open-framework silicon (Si24), Be substitutional (site 2 of 3), 2.78% Be substitution by r²SCAN => length of lattice vector a 3.766 Å, b-axis length 10.73 Å, lattice parameter c 12.74 Å, average distance from the dopant site to its 4 nearest neighbors 2.281 Å, relative variation of the volume per atom -1.167 %